First-principles data

According to transition-state theory with Eckart tunneling on PBE0-D3(BJ)//ωB97X-D3(BJ), WO(CH3O)F3 + CH3OH → WO(CH3O)2F2 + HF (gas-phase protonolysis) (remark: the same calculation in ωB97M-V missed its lab check on rates; overstated, as the saddle lies below the reactants) has a log10 of the rate constant in cm³ molecule⁻¹ s⁻¹ (100 °C, high-pressure limit) of -14.6, a log10 of the rate constant in cm³ molecule⁻¹ s⁻¹ (200 °C, high-pressure limit) of -14.7, a log10 of the rate constant in cm³ molecule⁻¹ s⁻¹ (300 °C, high-pressure limit) of -14.7 and a log10 of the rate constant in cm³ molecule⁻¹ s⁻¹ (400 °C, high-pressure limit) of -14.7.

At the transition-state theory with Eckart tunneling on PW6B95-D3(BJ)//ωB97X-D3(BJ) level, the gas-phase silylation MoO2(acac)2 + SiH2Cl2 → MoO2(SiHCl2)(acac) + Hacac (Hacac: acetylacetone (enol), acac: acetylacetonate) (remark: not checked against measurements) shows a log10 of the rate constant in cm³ molecule⁻¹ s⁻¹ (100 °C, high-pressure limit) of -40.7, a log10 of the rate constant in cm³ molecule⁻¹ s⁻¹ (200 °C, high-pressure limit) of -35.3, a log10 of the rate constant in cm³ molecule⁻¹ s⁻¹ (300 °C, high-pressure limit) of -31.8 and a log10 of the rate constant in cm³ molecule⁻¹ s⁻¹ (400 °C, high-pressure limit) of -29.4.

At the transition-state theory with Eckart tunneling on ωB97M-V//ωB97X-D3(BJ) level, the gas-phase abstraction Al(CH3)3 + NH2 → Al(CH2)(CH3)2 + NH3 (remark: overstated, as the saddle lies below the reactants) shows a log10 of the rate constant in cm³ molecule⁻¹ s⁻¹ (100 °C, high-pressure limit) of -10.0, a log10 of the rate constant in cm³ molecule⁻¹ s⁻¹ (200 °C, high-pressure limit) of -10.6, a log10 of the rate constant in cm³ molecule⁻¹ s⁻¹ (300 °C, high-pressure limit) of -11.0 and a log10 of the rate constant in cm³ molecule⁻¹ s⁻¹ (400 °C, high-pressure limit) of -11.2.

At the transition-state theory with Eckart tunneling on ωB97M-V//ωB97X-D3(BJ) level, the gas-phase abstraction reaction between Nb(N(CH3)2)5 and hydrogen atoms producing Nb(CH3NCH2)(N(CH3)2)4 plus H2 (remark: not checked against measurements) shows a log10 of the rate constant in cm³ molecule⁻¹ s⁻¹ (100 °C, high-pressure limit) of -12.1, a log10 of the rate constant in cm³ molecule⁻¹ s⁻¹ (200 °C, high-pressure limit) of -11.8, a log10 of the rate constant in cm³ molecule⁻¹ s⁻¹ (300 °C, high-pressure limit) of -11.5 and a log10 of the rate constant in cm³ molecule⁻¹ s⁻¹ (400 °C, high-pressure limit) of -11.3.

According to transition-state theory with Eckart tunneling on ωB97M-V//ωB97X-D3(BJ), the gas-phase reaction Ru(C2H5)Cp(CO)2 + SiH3OH → Ru(OSiH3)Cp(CO)2 + C2H6 (second reactant: a molecular model of a lone silanol, in its smallest model; surface modeled: silica) (remark: not checked against measurements) has a log10 of the rate constant in cm³ molecule⁻¹ s⁻¹ (100 °C, high-pressure limit) of -35.9, a log10 of the rate constant in cm³ molecule⁻¹ s⁻¹ (200 °C, high-pressure limit) of -31.5, a log10 of the rate constant in cm³ molecule⁻¹ s⁻¹ (300 °C, high-pressure limit) of -28.6 and a log10 of the rate constant in cm³ molecule⁻¹ s⁻¹ (400 °C, high-pressure limit) of -26.5.

At the transition-state theory with Eckart tunneling on PBE0-D3(BJ)//ωB97X-D3(BJ) level, the gas-phase protolysis Ti(N(CH3)2)3Cp + HCOOH → Ti(N(CH3)2)3(HCOO) + CpH (remark: the same calculation in ωB97M-V missed its lab check on rates; part of the path wasn't followed, so the barrier may be higher) shows a log10 of the rate constant in cm³ molecule⁻¹ s⁻¹ (100 °C, high-pressure limit) of -23.7, a log10 of the rate constant in cm³ molecule⁻¹ s⁻¹ (200 °C, high-pressure limit) of -22.0, a log10 of the rate constant in cm³ molecule⁻¹ s⁻¹ (300 °C, high-pressure limit) of -20.8 and a log10 of the rate constant in cm³ molecule⁻¹ s⁻¹ (400 °C, high-pressure limit) of -19.9.

According to transition-state theory with Eckart tunneling on PW6B95-D3(BJ)//ωB97X-D3(BJ), the gas-phase protonolysis of (EtCp)Rh(CO)2 by CH3CH2OH, giving Rh(CH3CH2O)(CO)2 and EtCpH (EtCpH: 1-ethylcyclopentadiene) (remark: the same calculation in ωB97M-V missed its lab check on rates) has a log10 of the rate constant in cm³ molecule⁻¹ s⁻¹ (100 °C, high-pressure limit) of -30.7, a log10 of the rate constant in cm³ molecule⁻¹ s⁻¹ (200 °C, high-pressure limit) of -27.4, a log10 of the rate constant in cm³ molecule⁻¹ s⁻¹ (300 °C, high-pressure limit) of -25.3 and a log10 of the rate constant in cm³ molecule⁻¹ s⁻¹ (400 °C, high-pressure limit) of -23.8.

According to transition-state theory with Eckart tunneling on ωB97M-V//ωB97X-D3(BJ), AlH(CH3)2 + HBr → AlH(CH3)Br + CH4 (gas-phase protonolysis) (remark: this method missed its lab check on rates) has a log10 of the rate constant in cm³ molecule⁻¹ s⁻¹ (100 °C, high-pressure limit) of -13.8, a log10 of the rate constant in cm³ molecule⁻¹ s⁻¹ (200 °C, high-pressure limit) of -13.6, a log10 of the rate constant in cm³ molecule⁻¹ s⁻¹ (300 °C, high-pressure limit) of -13.5 and a log10 of the rate constant in cm³ molecule⁻¹ s⁻¹ (400 °C, high-pressure limit) of -13.3.

According to transition-state theory with Eckart tunneling on ωB97M-V//ωB97X-D3(BJ), the gas-phase abstraction Cu(P(CH3)3)(acac) + O → Cu(CH3C(O)CHC(CH2)O)(P(CH3)3) + OH (acac: acetylacetonate) (remark: not checked against measurements; overstated, as the saddle lies below the reactants; the pair may be trapped as a complex) has a log10 of the rate constant in cm³ molecule⁻¹ s⁻¹ (100 °C, high-pressure limit) of -9.6, a log10 of the rate constant in cm³ molecule⁻¹ s⁻¹ (200 °C, high-pressure limit) of -10.2, a log10 of the rate constant in cm³ molecule⁻¹ s⁻¹ (300 °C, high-pressure limit) of -10.7 and a log10 of the rate constant in cm³ molecule⁻¹ s⁻¹ (400 °C, high-pressure limit) of -11.0.

According to transition-state theory with Eckart tunneling on r2SCAN-D4//ωB97X-D3(BJ), the gas-phase ligand exchange SnCl4 + SiF4 → SnCl3F + SiClF3 (remark: not checked against measurements) has a log10 of the rate constant in cm³ molecule⁻¹ s⁻¹ (100 °C, high-pressure limit) of -30.5, a log10 of the rate constant in cm³ molecule⁻¹ s⁻¹ (200 °C, high-pressure limit) of -27.0, a log10 of the rate constant in cm³ molecule⁻¹ s⁻¹ (300 °C, high-pressure limit) of -24.7 and a log10 of the rate constant in cm³ molecule⁻¹ s⁻¹ (400 °C, high-pressure limit) of -23.1.